We ran HSE06 on r2SCAN+rVV10 geometries on a freestanding (001)-oriented tetragonal Hf0.5Zr0.5O2 (P42/nmc) thin film with a thickness of 6 cation layers (indices based on a 3.6 × 3.6 × 5.2 Å unit cell, layered Hf/Zr ordering, 1 adsorbed HF per face, 26 Å² surface cell) (remark: not checked against measurements; the film left that phase as it relaxed, and what it became depends on the search) and found that its excess energy per surface area (mean of both faces, relative to the crystal and free HF at 0 K) is -0.128 J/m², its energy relative to the bulk monoclinic (P21/c) phase and free HF at 0 K is 90.2 meV per cation and its energy change from the bare film (per HF taken up, negative if favorable) is -2.282 eV.

We ran PBEsol on r2SCAN+rVV10 geometries on a Pca2_1 HfO2 (101) slab in vacuum (8 cation layers) (c-axis polarization, 1 HF added to each side of the slab, in-plane cell area 36 Å²) (remark: not checked against measurements; includes the effect of the field from its faces' net charge) and found that its excess energy per surface area (mean of both faces, relative to the crystal and free HF at 0 K) is 0.726 J/m², its energy relative to the bulk monoclinic (P21/c) phase and free HF at 0 K is 266.2 meV per cation and its energy change from the bare film (per HF taken up, negative if favorable) is -2.825 eV.

We ran PBEsol on r2SCAN+rVV10 geometries on a free-standing (011) film of 8 cation layers cut from polar orthorhombic (Pca21) ZrO2 (polar axis c, with 2 × (F⁻ added on the positive face and O replaced by F on the negative face) per 38 Å² cell) (remark: not checked against measurements; includes the effect of the field from its faces' net charge; it may have no barrier to the lower form; only metastable) and found that its excess energy per surface area (mean of both faces, relative to the crystal and free HF and H2O at 0 K) is 0.583 J/m² and its energy relative to the bulk monoclinic (P21/c) phase and free HF and H2O at 0 K is 224.3 meV per cation.